Computed values

| Formula | System | Method | Remark | Result |
|---|---|---|---|---|
| Si2Cl6 adsorbed on Si-terminated tetragonal MoSi2(112) precovered with 4.8 I per nm² | 1.24 nm² cell | optB88-vdW//rev-vdW-DF2 | the same calculation in rev-vdW-DF2 missed its lab check on clean surfaces | adsorption energy (negative values indicate binding) -0.55 eV; adsorption energy difference from the bare surface (positive if weaker) 0.18 eV |
| SOCl2 adsorbed on Si(111), with one H on each top Si atom | coverage 0.87 per nm², intact | RPBE-D3//r2SCAN+rVV10 | not checked against measurements; at best metastable, as a reacted form is lower in r2SCAN+rVV10 | E_ads (negative for stable adsorption) -0.30 eV |
| C₂H₄ on Al/Cu-terminated η2-CuAl(001) (axis setting b < c < a) | - | rev-vdW-DF2 | this method missed its lab check | adsorption energy (negative values indicate binding) -1.38 eV; formation energy referenced to gas-phase CH₄ and H₂ 0.98 eV |
| BCl3 adsorbed on fluorinated MgO(111), with 13.1 bridging F per nm² | coverage 1.09 per nm², intact | r2SCAN+rVV10 | not checked against measurements | E_ads (negative for stable adsorption) -0.32 eV |
| N₂H₄ adsorbed on Mo(321) already carrying 7.2 Cl adatoms per square nanometre | surface cell area 1.11 nm² | r2SCAN+rVV10//rev-vdW-DF2 | the same calculation in rev-vdW-DF2 missed its lab check on clean surfaces | adsorption energy (negative values indicate binding) -1.94 eV; adsorption energy difference from the bare surface (positive if weaker) 0.11 eV |
| TaCl₅ on clean Ti(0001) | associative (non-dissociative) adsorption at 0.84 nm⁻² | rev-vdW-DF2 | the same calculation in r2SCAN+rVV10 missed its lab check; the program warned about an electronic state; at best metastable, as a reacted form is lower in r2SCAN+rVV10 | E_ads (negative for stable adsorption) -6.03 eV |
| CH3C(CH2)NH2 adsorbed on Al-terminated NiAl(100) | - | RPBE//rev-vdW-DF2 | the same calculation in rev-vdW-DF2 missed its lab check | adsorption energy (negative values indicate binding) -1.59 eV; formation energy relative to CH₄(g), NH₃(g) and H₂(g) 2.06 eV |
| GaN(0001) with OH on three of every four top Ga atoms and H₂O on the fourth, with adsorbed XeF₂ | associative (non-dissociative) adsorption at 0.95 nm⁻² | RPBE-D3//r2SCAN+rVV10 | not checked against measurements; the slab has an unscreened polarization field; the surface is metastable, as it has a lower form; at best metastable, as a reacted form is lower in r2SCAN+rVV10 | E_ads (negative for stable adsorption) -0.30 eV |
| TiCl₄ adsorbed on Al-terminated Al₃Ti(110) precovered with 17.9 Ti per nm² | surface cell area 1.4 nm² | RPBE//rev-vdW-DF2 | the same calculation in rev-vdW-DF2 missed its lab check on clean surfaces; the surface itself rearranges; the program warned about an electronic state; it may split as it lands | adsorption energy (negative values indicate binding) -5.05 eV; adsorption energy difference from the bare surface (positive if weaker) -3.98 eV |
| atomic Br adsorbed on Al-terminated Al3Ta(110) precovered with 17.9 Ta per nm² | 1.4 nm² cell | rev-vdW-DF2 | this method missed its lab check on clean surfaces | adsorption energy (negative values indicate binding) -4.71 eV; adsorption energy difference from the bare surface (positive if weaker) -1.29 eV |
| MgCp2 adsorbed on bare RuAl(110) | associative (non-dissociative) adsorption at 1.00 nm⁻² | rev-vdW-DF2 | the same calculation in r2SCAN+rVV10 missed its lab check; partly dissociated, with a bond stretched by over 18%; at best metastable, as a reacted form is lower in r2SCAN+rVV10 | E_ads (negative for stable adsorption) -2.12 eV |
| adsorbed SiHCl₃ on the Si-terminated CoSi₂(111) slab with a preadsorbed iPr-amd coverage of 1.3 nm⁻² | 1.49 nm² cell, iPr-amd: N,N'-diisopropylacetamidinate | optB88-vdW//rev-vdW-DF2 | the same calculation in rev-vdW-DF2 missed its lab check on clean surfaces | adsorption energy (negative values indicate binding) -0.58 eV |